Relaxed structures from a DFT study of the reaction Ta(NMe2)5 → Ta(NMe2)4* + NMe2* (dissociative adsorption) on bare α-Al2O3(0001)

They can include metastable forms, forms that only their symmetry keeps from distorting, and reference structures, such as a clean host or a free molecule. Many lattices were held, and may come from another functional. Learned potentials proposed many of the starting structures, and made any amorphous part.

A slab (56 Al, 10 C, 30 H, 5 N, 84 O and 1 Ta atoms), relaxed in r2SCAN+rVV10 with the first 35 atoms held:
186
Lattice="12.5758 0 0 -6.2879 10.891 0 0 0 27.5" pbc="T T F"
Al 0.001 0 6
Al 8.085 1.556 6
Al 3.594 3.112 6
Al -0.897 4.668 6
Al 7.187 6.224 6
Al 2.696 7.78 6
Al -1.796 9.335 6
O 11.002 0.59 6.137
O 1.299 1.069 6.137
O 3.871 1.453 6.137
O 6.511 2.146 6.137
O 9.383 2.625 6.137
O -0.621 3.009 6.137
O 2.019 3.702 6.137
O 4.892 4.181 6.137
O 7.464 4.565 6.137
O -2.472 5.258 6.137
O 0.401 5.737 6.137
O 2.972 6.121 6.137
O 5.612 6.814 6.137
O -4.091 7.293 6.137
O -1.519 7.677 6.137
O 1.121 8.369 6.137
O 3.994 8.848 6.137
O 6.565 9.233 6.137
O -3.37 9.925 6.137
O -0.498 10.404 6.137
O 2.074 10.789 6.137
Al 5.391 1.038 7.002
Al 0.899 2.594 7.002
Al 8.984 4.149 7.002
Al 4.492 5.705 7.002
Al 0.001 7.261 7.002
Al -4.491 8.817 7.002
Al 3.594 10.373 7.002
Al 2.694 0.518 7.277
Al 10.775 2.073 7.281
Al 6.294 3.633 7.285
Al 1.799 5.189 7.277
Al -2.699 6.741 7.284
Al 5.389 8.298 7.284
Al 0.901 9.852 7.284
O 4.275 0.057 8.283
O 6.793 0.555 8.289
O 9.588 0.928 8.281
O -0.205 1.623 8.265
O 2.318 2.117 8.285
O 5.099 2.486 8.277
O 7.869 3.161 8.306
O 10.38 3.668 8.281
O 0.625 4.055 8.264
O 3.379 4.737 8.273
O 5.888 5.228 8.275
O 8.692 5.599 8.278
O -1.107 6.3 8.272
O 1.401 6.793 8.281
O 4.204 7.153 8.274
O 6.968 7.836 8.289
O -3.097 8.334 8.283
O -0.296 8.726 8.295
O 2.474 9.404 8.289
O 4.996 9.894 8.276
O -4.779 10.262 8.273
Al -0.893 4.685 9.149
Al 0.004 0.006 9.153
Al 8.091 1.537 9.221
Al 3.606 3.138 9.185
Al 7.18 6.209 9.188
Al 2.701 7.781 9.178
Al -1.821 9.326 9.196
Al 5.391 1.036 9.509
Al 0.934 2.595 9.564
Al 8.978 4.15 9.615
Al 4.491 5.714 9.576
Al 0.001 7.277 9.58
Al -4.512 8.801 9.578
Al 3.593 10.358 9.611
O 11.163 0.507 10.437
O 1.107 0.965 10.445
O -0.574 3.261 10.393
O -2.278 5.161 10.435
O 3.809 8.724 10.448
O 8.421 0.13 10.541
O 3.918 1.627 10.51
O 6.637 1.995 10.499
O 9.21 2.472 10.501
O 2.211 3.587 10.464
O 4.7 4.1 10.468
O 7.454 4.774 10.454
O 0.222 5.665 10.484
O 2.985 6.323 10.486
O 5.769 6.692 10.499
O 8.289 7.193 10.493
O -1.508 7.895 10.493
O 1.287 8.266 10.483
O 6.554 9.438 10.479
O -3.228 9.79 10.48
O -0.695 10.366 10.523
Al 10.861 2.165 11.279
Al 2.65 0.505 11.489
Al 6.307 3.628 11.482
Al 1.792 5.184 11.479
Al -2.718 6.704 11.494
Al 5.36 8.311 11.491
Al 0.938 9.858 11.517
Al -0.92 4.677 11.731
Al 6.216 10.889 11.717
Al 3.578 3.119 11.777
Al 7.202 6.193 11.782
Al 2.701 7.802 11.754
Al -1.817 9.318 11.795
Al 8.154 1.519 11.893
Al 5.365 1.023 12.201
O -0.475 1.559 12.492
O 10.527 3.522 12.492
O 6.931 0.434 12.586
O 2.423 2.008 12.594
O 5.113 2.683 12.565
O 7.713 3.094 12.567
O 0.595 4.235 12.609
O 3.178 4.639 12.629
O 6.065 5.103 12.641
O 8.72 5.733 12.615
O -1.305 6.183 12.624
O 1.583 6.672 12.619
O 4.204 7.376 12.648
O 6.768 7.741 12.628
O -2.943 8.206 12.638
O -0.279 8.914 12.63
O 2.326 9.321 12.594
O 5.089 9.827 12.602
O -4.838 10.487 12.622
O -2.231 10.863 12.586
Al 4.488 5.708 12.671
Al 0.001 7.253 12.682
Al -4.516 8.826 12.689
Al 0.847 2.574 12.831
Al 9.012 4.091 13.11
O 9.425 1.116 13.29
Al 3.573 10.267 13.309
H 6.689 2.328 14.241
H -0.165 0.414 14.376
H 5.768 0.908 14.777
H 0.855 1.836 14.769
H -1.336 4.289 14.897
H -2.425 5.681 14.926
N 9.17 3.795 15.013
H 1.395 9.75 14.987
C 6.383 1.755 15.109
H 2.426 8.317 15.113
C 0.084 1.113 15.164
H 7.925 5.502 15.22
N 3.479 10.16 15.223
C -2.25 4.679 15.338
H 7.066 3.97 15.354
H 4.726 8.451 15.356
Ta 9.474 1.556 15.451
C 2.267 9.336 15.491
C 7.991 4.477 15.609
N -1.04 1.814 15.723
H 5.738 2.382 15.745
H 5.528 9.958 15.795
H 0.673 0.599 15.944
N 7.516 1.266 15.882
C 4.589 9.418 15.856
H 0.165 3.452 16.278
H -2.132 4.777 16.422
H 2.087 9.276 16.569
H 0.033 10.613 16.639
C -0.463 2.681 16.749
H 8.088 4.542 16.698
H 4.366 9.226 16.913
C 6.948 0.542 17.011
H -1.226 3.179 17.34
H 0.192 2.113 17.424
N 9.569 1.624 17.481
H 6.293 1.195 17.604
H 7.716 0.123 17.658
H 11.267 0.393 17.725
H 7.865 2.825 17.809
C 10.498 0.884 18.317
C 8.691 2.379 18.359
H 9.263 3.19 18.839
H 9.954 0.111 18.883
H 10.984 1.534 19.061
H 8.281 1.759 19.17

A slab (56 Al, 10 C, 30 H, 5 N, 84 O and 1 Ta atoms), relaxed in r2SCAN+rVV10 with the first 35 atoms held:
186
Lattice="12.5758 0 0 -6.2879 10.891 0 0 0 27.5" pbc="T T F"
Al 0.001 0 6
Al 8.085 1.556 6
Al 3.594 3.112 6
Al -0.897 4.668 6
Al 7.187 6.224 6
Al 2.696 7.78 6
Al -1.796 9.335 6
O 11.002 0.59 6.137
O 1.299 1.069 6.137
O 3.871 1.453 6.137
O 6.511 2.146 6.137
O 9.383 2.625 6.137
O -0.621 3.009 6.137
O 2.019 3.702 6.137
O 4.892 4.181 6.137
O 7.464 4.565 6.137
O -2.472 5.258 6.137
O 0.401 5.737 6.137
O 2.972 6.121 6.137
O 5.612 6.814 6.137
O -4.091 7.293 6.137
O -1.519 7.677 6.137
O 1.121 8.369 6.137
O 3.994 8.848 6.137
O 6.565 9.233 6.137
O -3.37 9.925 6.137
O -0.498 10.404 6.137
O 2.074 10.789 6.137
Al 5.391 1.038 7.002
Al 0.899 2.594 7.002
Al 8.984 4.149 7.002
Al 4.492 5.705 7.002
Al 0.001 7.261 7.002
Al -4.491 8.817 7.002
Al 3.594 10.373 7.002
Al 2.693 0.518 7.277
Al 10.775 2.073 7.282
Al 6.294 3.633 7.286
Al 1.799 5.189 7.277
Al -2.699 6.741 7.283
Al 5.389 8.298 7.284
Al 0.901 9.852 7.284
O 4.275 0.057 8.283
O 6.793 0.555 8.289
O 9.589 0.928 8.282
O -0.205 1.623 8.266
O 2.318 2.117 8.285
O 5.099 2.486 8.277
O 7.869 3.161 8.306
O 10.38 3.667 8.281
O 0.625 4.055 8.265
O 3.379 4.736 8.274
O 5.888 5.228 8.274
O 8.692 5.599 8.278
O -1.107 6.3 8.272
O 1.401 6.792 8.281
O 4.204 7.153 8.274
O 6.968 7.837 8.289
O -3.097 8.334 8.283
O -0.296 8.726 8.294
O 2.474 9.403 8.289
O 4.997 9.895 8.277
O -4.779 10.263 8.274
Al -0.893 4.685 9.149
Al 0.004 0.006 9.156
Al 8.092 1.537 9.221
Al 3.606 3.138 9.185
Al 7.18 6.209 9.188
Al 2.701 7.781 9.177
Al -1.821 9.326 9.195
Al 5.391 1.036 9.509
Al 0.934 2.595 9.563
Al 8.978 4.149 9.615
Al 4.491 5.714 9.576
Al 0.001 7.277 9.579
Al -4.513 8.801 9.578
Al 3.593 10.358 9.612
O 11.163 0.506 10.441
O 1.107 0.966 10.448
O -0.574 3.259 10.395
O -2.278 5.161 10.435
O 3.81 8.723 10.447
O 8.42 0.13 10.54
O 3.918 1.627 10.51
O 6.636 1.994 10.5
O 9.21 2.472 10.502
O 2.211 3.586 10.465
O 4.7 4.099 10.467
O 7.454 4.774 10.453
O 0.222 5.664 10.483
O 2.985 6.323 10.485
O 5.77 6.693 10.498
O 8.289 7.193 10.493
O -1.508 7.895 10.492
O 1.287 8.266 10.481
O 6.553 9.438 10.481
O -3.227 9.789 10.48
O -0.695 10.365 10.522
Al 10.86 2.164 11.283
Al 2.65 0.503 11.489
Al 6.307 3.628 11.481
Al 1.793 5.185 11.478
Al -2.718 6.705 11.493
Al 5.359 8.311 11.492
Al 0.938 9.857 11.515
Al -0.92 4.677 11.731
Al 6.215 10.887 11.722
Al 3.579 3.119 11.777
Al 7.201 6.193 11.78
Al 2.701 7.801 11.752
Al -1.816 9.317 11.794
Al 8.155 1.518 11.895
Al 5.365 1.023 12.2
O -0.474 1.558 12.499
O 10.528 3.522 12.492
O 6.93 0.432 12.587
O 2.426 2.007 12.597
O 5.113 2.683 12.565
O 7.713 3.094 12.567
O 0.596 4.237 12.609
O 3.179 4.639 12.628
O 6.065 5.103 12.64
O 8.72 5.734 12.613
O -1.305 6.183 12.623
O 1.584 6.672 12.619
O 4.204 7.374 12.646
O 6.768 7.741 12.627
O -2.942 8.205 12.636
O -0.278 8.913 12.629
O 2.326 9.321 12.589
O 5.087 9.825 12.607
O -4.837 10.485 12.621
O -2.23 10.862 12.585
Al 4.489 5.707 12.678
Al 0.002 7.253 12.683
Al -4.514 8.823 12.687
Al 0.849 2.574 12.819
Al 9.012 4.092 13.108
O 9.424 1.116 13.286
Al 3.568 10.267 13.314
H 6.688 2.333 14.243
H 12.351 0.325 14.387
H 5.77 0.914 14.787
H 0.849 1.702 14.757
H -1.332 4.282 14.895
H -2.411 5.681 14.926
H 1.34 9.81 14.932
N 9.171 3.802 15.011
C 6.378 1.768 15.115
H 2.329 8.351 15.086
C 0.052 1.024 15.166
H 7.929 5.514 15.2
N 3.429 10.164 15.228
C -2.244 4.677 15.337
H 7.068 3.983 15.358
H 4.6 8.413 15.45
Ta 9.465 1.566 15.457
C 2.187 9.374 15.46
C 7.994 4.494 15.603
N 11.529 1.779 15.709
H 5.725 2.401 15.737
N 7.508 1.295 15.903
C 4.493 9.403 15.912
H 5.455 9.899 15.854
H 0.609 0.497 15.961
H 0.201 3.402 16.209
H -2.126 4.772 16.421
H 1.976 9.318 16.533
C -0.437 2.656 16.707
H 8.096 4.573 16.69
H 0.013 10.666 16.69
C 6.939 0.594 17.045
H 4.238 9.255 16.969
H -1.18 3.185 17.296
H 0.215 2.09 17.387
N 9.574 1.664 17.485
H 6.293 1.263 17.631
H 7.706 0.178 17.694
H 11.259 0.418 17.742
H 7.879 2.88 17.805
C 10.503 0.934 18.33
C 8.706 2.439 18.356
H 9.285 3.254 18.819
H 9.955 0.181 18.919
H 11.004 1.594 19.053
H 8.298 1.834 19.179

A slab (56 Al, 10 C, 30 H, 5 N, 84 O and 1 Ta atoms), relaxed in r2SCAN+rVV10 with the first 35 atoms held:
186
Lattice="12.5758 0 0 -6.2879 10.891 0 0 0 27.5" pbc="T T F"
Al 0.001 0 6
Al 8.085 1.556 6
Al 3.594 3.112 6
Al -0.897 4.668 6
Al 7.187 6.224 6
Al 2.696 7.78 6
Al -1.796 9.335 6
O 11.002 0.59 6.137
O 1.299 1.069 6.137
O 3.871 1.453 6.137
O 6.511 2.146 6.137
O 9.383 2.625 6.137
O -0.621 3.009 6.137
O 2.019 3.702 6.137
O 4.892 4.181 6.137
O 7.464 4.565 6.137
O -2.472 5.258 6.137
O 0.401 5.737 6.137
O 2.972 6.121 6.137
O 5.612 6.814 6.137
O -4.091 7.293 6.137
O -1.519 7.677 6.137
O 1.121 8.369 6.137
O 3.994 8.848 6.137
O 6.565 9.233 6.137
O -3.37 9.925 6.137
O -0.498 10.404 6.137
O 2.074 10.788 6.137
Al 5.39 1.038 7.002
Al 0.899 2.594 7.002
Al 8.984 4.149 7.002
Al 4.492 5.705 7.002
Al 0.001 7.261 7.002
Al -4.49 8.817 7.002
Al 3.594 10.373 7.002
Al 2.696 0.519 7.282
Al 10.778 2.073 7.282
Al 6.289 3.629 7.282
Al 1.798 5.187 7.281
Al -2.694 6.742 7.282
Al 5.389 8.301 7.283
Al 0.901 9.855 7.282
O 4.272 0.063 8.282
O 6.784 0.562 8.273
O 9.595 0.934 8.276
O -0.209 1.624 8.275
O 2.297 2.118 8.278
O 5.101 2.491 8.281
O 7.872 3.176 8.279
O 10.387 3.674 8.282
O 0.612 4.048 8.282
O 3.378 4.727 8.282
O 5.894 5.227 8.282
O 8.698 5.603 8.283
O -1.111 6.287 8.28
O 1.404 6.784 8.284
O 4.207 7.149 8.275
O 6.973 7.84 8.286
O -3.09 8.341 8.285
O -0.286 8.71 8.279
O 2.478 9.397 8.278
O 4.997 9.893 8.278
O -4.78 10.27 8.285
Al 12.568 0.006 9.176
Al 8.082 1.55 9.169
Al 3.592 3.106 9.176
Al -0.897 4.671 9.178
Al 7.188 6.219 9.181
Al 2.704 7.783 9.176
Al -1.79 9.338 9.176
Al 5.391 1.037 9.589
Al 0.897 2.593 9.567
Al 8.987 4.143 9.579
Al 4.491 5.705 9.564
Al 0.006 7.265 9.571
Al -4.494 8.82 9.57
Al 3.592 10.373 9.611
O 11.194 0.488 10.446
O 3.804 8.734 10.449
O 8.353 0.112 10.452
O 1.113 0.991 10.49
O 3.874 1.666 10.467
O 6.688 2.033 10.467
O 9.2 2.528 10.474
O -0.601 3.213 10.485
O 2.182 3.582 10.483
O 4.706 4.097 10.484
O 7.483 4.772 10.477
O -2.297 5.144 10.475
O 0.215 5.654 10.482
O 2.995 6.318 10.483
O 5.777 6.691 10.489
O 8.297 7.208 10.49
O -1.501 7.88 10.48
O 1.292 8.254 10.484
O 6.583 9.438 10.483
O -3.205 9.809 10.488
O -0.685 10.306 10.47
Al 2.695 0.523 11.48
Al 10.765 2.046 11.472
Al 6.298 3.613 11.467
Al 1.801 5.192 11.478
Al -2.691 6.741 11.479
Al 5.367 8.323 11.481
Al 0.924 9.865 11.48
Al 8.1 1.527 11.743
Al 3.599 3.101 11.755
Al -0.904 4.662 11.755
Al 7.184 6.224 11.764
Al 2.706 7.818 11.759
Al -1.785 9.348 11.751
Al 6.253 10.887 11.758
O 6.969 0.445 12.633
O 9.609 1.101 12.603
O -0.412 1.525 12.63
O 2.481 1.999 12.627
Al 0.898 2.593 12.631
O 5.119 2.691 12.606
O 7.684 3.056 12.616
O -2.024 3.551 12.608
O 0.62 4.26 12.619
O 3.19 4.625 12.615
O 6.078 5.1 12.619
Al 4.496 5.696 12.601
O 8.707 5.806 12.624
O -1.299 6.189 12.62
O 1.592 6.68 12.613
O 4.218 7.362 12.613
O 6.776 7.753 12.624
O -2.906 8.231 12.617
Al -4.49 8.82 12.647
O -0.269 8.928 12.61
O 2.317 9.332 12.622
O 5.119 9.797 12.591
O -4.783 10.484 12.621
O -2.189 10.866 12.623
Al 8.974 4.141 12.742
Al 0.007 7.261 12.658
Al 5.399 1.041 12.853
Al 3.587 10.376 13.164
H 9.761 2.199 14.446
H 5.03 8.627 14.75
H 4.99 1.081 14.845
H 6.622 1.922 14.812
H 0.132 8.969 14.907
H 5.825 10.67 14.894
H 8.772 3.558 15.049
H 1.063 7.456 14.99
H 3.331 8.194 14.95
N 3.751 10.284 15.133
C 9.456 2.732 15.344
C 4.122 8.842 15.322
H 11.184 1.201 15.355
C 5.866 1.444 15.44
C 11.281 0.133 15.513
C 0.54 8.222 15.588
H 10.333 3.224 15.795
H 5.402 2.219 16.068
H -0.285 7.716 16.114
H -1.71 10.133 16.08
N 6.388 0.338 16.21
N 8.77 1.873 16.282
H 4.312 8.63 16.381
N 1.477 8.82 16.529
Ta 2.04 10.771 16.47
H 5.245 10.827 16.564
H 2.491 6.98 16.772
C -1.019 10.533 16.836
H 7.463 3.439 16.857
C 8.16 2.719 17.309
C 2.017 7.768 17.374
H 4.699 0.338 17.469
H -0.673 9.707 17.456
H 8.931 3.302 17.834
H 1.209 7.287 17.948
H 7.61 2.132 18.048
H 2.758 8.159 18.071
H 10.48 1.091 18.169
N 2.519 10.718 18.385
C 9.931 0.561 18.948
H 0.868 9.582 19.027
C 1.69 10.163 19.441
H 4.334 10.765 19.458
H 9.585 1.295 19.689
H 7.559 0.075 20.065
H 2.279 9.509 20.1

A slab (56 Al, 10 C, 30 H, 5 N, 84 O and 1 Ta atoms), relaxed in r2SCAN+rVV10 with the first 35 atoms held:
186
Lattice="12.5758 0 0 -6.2879 10.891 0 0 0 27.5" pbc="T T F"
Al 0.001 0 6
Al 8.085 1.556 6
Al 3.594 3.112 6
Al -0.897 4.668 6
Al 7.187 6.224 6
Al 2.696 7.78 6
Al -1.796 9.335 6
O 11.002 0.59 6.137
O 1.299 1.069 6.137
O 3.871 1.453 6.137
O 6.511 2.146 6.137
O 9.383 2.625 6.137
O -0.621 3.009 6.137
O 2.019 3.702 6.137
O 4.892 4.181 6.137
O 7.464 4.565 6.137
O -2.472 5.258 6.137
O 0.401 5.737 6.137
O 2.972 6.121 6.137
O 5.612 6.814 6.137
O -4.091 7.293 6.137
O -1.519 7.677 6.137
O 1.121 8.369 6.137
O 3.994 8.848 6.137
O 6.565 9.233 6.137
O -3.37 9.925 6.137
O -0.498 10.404 6.137
O 2.074 10.789 6.137
Al 5.391 1.038 7.002
Al 0.899 2.594 7.002
Al 8.984 4.149 7.002
Al 4.492 5.705 7.002
Al 0.001 7.261 7.002
Al -4.491 8.817 7.002
Al 3.594 10.373 7.002
Al 2.69 0.52 7.28
Al 10.783 2.074 7.282
Al 6.292 3.635 7.282
Al 1.798 5.187 7.28
Al -2.698 6.74 7.284
Al 5.39 8.299 7.287
Al 0.902 9.848 7.28
O 4.276 0.055 8.28
O 6.793 0.559 8.282
O 9.595 0.928 8.277
O -0.205 1.618 8.267
O 2.324 2.112 8.292
O 5.098 2.486 8.281
O 7.865 3.162 8.299
O 10.373 3.668 8.275
O 0.625 4.055 8.264
O 3.384 4.741 8.271
O 5.89 5.227 8.277
O 8.688 5.597 8.281
O -1.109 6.297 8.271
O 1.402 6.796 8.283
O 4.204 7.156 8.279
O 6.967 7.834 8.288
O -3.096 8.331 8.285
O -0.296 8.726 8.295
O 2.474 9.403 8.287
O 4.995 9.896 8.288
O -4.777 10.257 8.272
Al 0.012 0.006 9.172
Al 8.104 1.54 9.181
Al 3.603 3.147 9.192
Al -0.896 4.676 9.151
Al 7.179 6.208 9.188
Al 2.701 7.781 9.184
Al -1.824 9.325 9.197
Al 5.389 1.033 9.489
Al 0.934 2.59 9.601
Al 8.979 4.147 9.611
Al 4.485 5.713 9.578
Al 0 7.271 9.571
Al -4.514 8.804 9.578
Al 3.6 10.364 9.61
O 1.102 0.945 10.443
O -0.593 3.254 10.382
O 2.235 3.59 10.443
O -2.285 5.156 10.436
O 8.4 0.12 10.511
O 11.159 0.51 10.469
O 3.956 1.606 10.542
O 6.634 2.009 10.494
O 9.199 2.477 10.497
O 4.702 4.104 10.478
O 7.453 4.764 10.473
O 0.218 5.674 10.483
O 2.985 6.325 10.494
O 5.767 6.69 10.499
O 8.285 7.189 10.494
O -1.505 7.886 10.495
O 1.281 8.267 10.493
O 3.794 8.734 10.461
O 6.561 9.435 10.484
O -3.23 9.784 10.49
O -0.703 10.363 10.508
Al 10.891 2.15 11.333
Al 2.623 0.521 11.53
Al 6.27 3.642 11.504
Al 1.779 5.155 11.497
Al -2.715 6.693 11.488
Al 5.365 8.32 11.48
Al 0.917 9.856 11.504
Al -0.891 4.646 11.731
Al 12.53 0.042 11.764
Al 8.079 1.544 11.77
Al 3.531 3.111 11.808
Al 7.189 6.2 11.778
Al 2.691 7.797 11.767
Al -1.832 9.316 11.794
Al 5.314 1.039 12.114
O 6.887 0.455 12.532
O 10.524 3.519 12.486
O -0.434 1.575 12.574
O 2.375 2.008 12.563
O 5.093 2.684 12.586
O 7.678 3.066 12.62
O 0.608 4.203 12.563
O 3.175 4.644 12.645
O 8.705 5.744 12.62
O -1.316 6.156 12.626
O 1.577 6.669 12.624
Al -0.012 7.232 12.612
O 4.203 7.389 12.647
O 6.761 7.738 12.627
O -2.941 8.19 12.635
O -0.287 8.901 12.615
O 2.296 9.321 12.643
O 5.102 9.818 12.577
O -4.831 10.469 12.649
O -2.231 10.854 12.601
O 6.056 5.112 12.654
Al 4.475 5.719 12.656
Al -4.514 8.811 12.659
Al 9.003 4.099 13.021
O 9.368 1.125 13.094
Al 0.867 2.604 13.23
Al 3.589 10.298 13.201
H 0.842 10.022 14.549
H -0.787 10.628 14.597
H 5.32 2.366 14.824
H -1.858 5.09 14.829
H 11.654 1.001 14.942
N 9.164 3.648 14.903
H 5.733 10.173 15
Ta 8.753 1.546 15.051
N 0.921 2.653 15.07
H -1.291 3.434 15.074
H 7.145 4.291 15.083
N 3.659 10.602 15.105
H 1.521 0.64 15.166
H 0.753 4.741 15.177
C 0.156 10.617 15.151
N 6.924 1.098 15.34
C -2.082 4.143 15.338
C 11.359 0.052 15.409
H 8.356 5.506 15.481
C 8.108 4.442 15.577
C 1.597 1.568 15.744
C 5.838 2.005 15.722
H 2.246 9.151 15.744
C 1.163 3.903 15.75
H 2.678 1.766 15.876
H 2.244 4.108 15.887
H 3.937 8.667 15.873
C 3.243 9.508 15.995
H -0.004 10.156 16.137
H 5.128 1.455 16.349
H 6.211 2.85 16.3
H -2.077 4.316 16.416
H 11.51 0.116 16.488
H 8.043 4.187 16.643
H 1.186 1.381 16.755
H 0.713 3.921 16.763
H 11.151 2.264 16.934
N 9.097 1.686 17.027
H 3.264 9.828 17.044
H 7.208 0.997 17.695
C 10.368 2.04 17.657
C 8.171 1.308 18.091
H 10.72 1.218 18.299
H 10.236 2.917 18.307
H 8.584 0.487 18.695
H 8.013 2.155 18.775

A slab (56 Al, 10 C, 30 H, 5 N, 84 O and 1 Ta atoms), relaxed in r2SCAN+rVV10 with the first 35 atoms held:
186
Lattice="12.5758 0 0 -6.2879 10.891 0 0 0 27.5" pbc="T T F"
Al 0.001 0 6
Al 8.085 1.556 6
Al 3.594 3.112 6
Al -0.897 4.668 6
Al 7.187 6.224 6
Al 2.696 7.78 6
Al -1.796 9.335 6
O 11.002 0.59 6.137
O 1.299 1.069 6.137
O 3.871 1.453 6.137
O 6.511 2.146 6.137
O 9.383 2.625 6.137
O -0.621 3.009 6.137
O 2.019 3.702 6.137
O 4.892 4.181 6.137
O 7.464 4.565 6.137
O -2.472 5.258 6.137
O 0.401 5.737 6.137
O 2.972 6.121 6.137
O 5.612 6.814 6.137
O -4.091 7.293 6.137
O -1.519 7.677 6.137
O 1.121 8.369 6.137
O 3.994 8.848 6.137
O 6.565 9.233 6.137
O -3.37 9.925 6.137
O -0.498 10.404 6.137
O 2.074 10.789 6.137
Al 5.391 1.038 7.002
Al 0.899 2.594 7.002
Al 8.984 4.149 7.002
Al 4.492 5.705 7.002
Al 0.001 7.261 7.002
Al -4.491 8.817 7.002
Al 3.594 10.373 7.002
Al 2.69 0.52 7.28
Al 10.783 2.074 7.282
Al 6.292 3.635 7.282
Al 1.798 5.187 7.28
Al -2.698 6.74 7.284
Al 5.39 8.299 7.287
Al 0.902 9.848 7.28
O 4.276 0.055 8.28
O 6.793 0.559 8.281
O 9.596 0.928 8.277
O -0.205 1.617 8.267
O 2.324 2.112 8.292
O 5.097 2.487 8.28
O 7.865 3.162 8.299
O 10.373 3.668 8.275
O 0.625 4.055 8.264
O 3.384 4.741 8.271
O 5.89 5.227 8.277
O 8.688 5.597 8.281
O -1.109 6.297 8.271
O 1.402 6.796 8.283
O 4.205 7.157 8.279
O 6.967 7.834 8.288
O -3.096 8.331 8.285
O -0.296 8.726 8.295
O 2.474 9.403 8.287
O 4.995 9.896 8.288
O -4.777 10.257 8.272
Al 0.012 0.006 9.174
Al 8.104 1.54 9.18
Al 3.602 3.148 9.192
Al -0.896 4.675 9.151
Al 7.179 6.208 9.188
Al 2.701 7.781 9.184
Al -1.824 9.325 9.198
Al 5.389 1.033 9.488
Al 0.934 2.589 9.601
Al 8.98 4.147 9.611
Al 4.485 5.713 9.578
Al 0 7.271 9.57
Al -4.514 8.804 9.578
Al 3.6 10.364 9.611
O 1.102 0.945 10.444
O -0.594 3.253 10.382
O 2.236 3.589 10.443
O -2.285 5.156 10.436
O 8.4 0.12 10.509
O 11.159 0.51 10.47
O 3.957 1.605 10.542
O 6.634 2.009 10.495
O 9.199 2.478 10.497
O 4.703 4.104 10.477
O 7.453 4.763 10.474
O 0.218 5.674 10.483
O 2.985 6.325 10.494
O 5.767 6.69 10.5
O 8.285 7.189 10.494
O -1.505 7.886 10.495
O 1.281 8.267 10.493
O 3.795 8.734 10.461
O 6.561 9.434 10.485
O -3.23 9.783 10.491
O -0.703 10.364 10.508
Al 10.89 2.15 11.336
Al 2.623 0.52 11.531
Al 6.27 3.643 11.503
Al 1.779 5.156 11.497
Al -2.714 6.693 11.487
Al 5.364 8.32 11.482
Al 0.917 9.856 11.504
Al -0.891 4.646 11.731
Al 12.53 0.042 11.766
Al 8.08 1.544 11.768
Al 3.531 3.111 11.808
Al 7.189 6.199 11.778
Al 2.691 7.798 11.768
Al -1.832 9.316 11.795
Al 5.314 1.039 12.107
O 6.887 0.455 12.53
O 10.525 3.52 12.488
O -0.432 1.575 12.576
O 2.375 2.008 12.563
O 5.093 2.683 12.584
O 7.678 3.065 12.624
O 0.609 4.203 12.561
O 3.176 4.644 12.644
O 8.705 5.744 12.619
O -1.316 6.156 12.625
O 1.577 6.67 12.623
Al -0.012 7.232 12.611
O 4.203 7.389 12.646
O 6.761 7.736 12.629
O -2.941 8.19 12.636
O -0.286 8.901 12.615
O 2.296 9.322 12.644
O 5.102 9.818 12.58
O -2.23 10.855 12.6
O 6.056 5.112 12.654
Al 4.476 5.719 12.656
Al -4.514 8.809 12.659
O -4.83 10.468 12.65
Al 9.004 4.1 13.019
O 9.369 1.128 13.084
Al 0.868 2.606 13.231
Al 3.588 10.303 13.2
H 0.861 10.03 14.562
H -0.776 10.611 14.581
H 5.277 2.343 14.787
H -1.859 5.091 14.838
H 11.63 1.035 14.942
N 9.161 3.652 14.903
Ta 8.734 1.553 15.044
H 5.729 10.213 14.993
N 0.922 2.666 15.07
H -1.295 3.435 15.084
H 7.143 4.306 15.061
C 0.159 10.622 15.149
N 3.649 10.615 15.105
H 1.527 0.656 15.19
H 0.753 4.754 15.154
N 6.903 1.114 15.326
C -2.086 4.145 15.345
C 11.347 0.082 15.407
H 8.356 5.515 15.464
C 8.102 4.453 15.565
C 5.801 2.005 15.692
C 1.154 3.923 15.742
H 2.259 9.14 15.739
C 1.59 1.588 15.761
H 2.668 1.792 15.91
H 2.233 4.128 15.892
H 3.959 8.692 15.889
C 3.247 9.519 15.998
H -0.006 10.169 16.138
H 5.1 1.453 16.328
H 6.159 2.869 16.252
H -2.086 4.317 16.424
H 11.5 0.142 16.486
H 8.025 4.203 16.631
H 0.689 3.95 16.747
H 1.164 1.407 16.769
H 11.109 2.266 16.949
N 9.055 1.687 17.024
H 3.25 9.846 17.045
H 7.159 1.005 17.677
C 10.321 2.038 17.665
C 8.118 1.319 18.08
H 10.669 1.214 18.306
H 10.185 2.912 18.317
H 8.524 0.501 18.694
H 7.955 2.17 18.758
